isolated system of one neutral arsenic atom and one neutral hafnium atom, lowest electronic state found, the interaction energy over the bare nuclei's repulsion
functional: scalar-relativistic r²SCAN
remark: not checked against measurements
screening function (0.8 Å apart): 0.0112
screening function (0.9 Å apart): 0.00768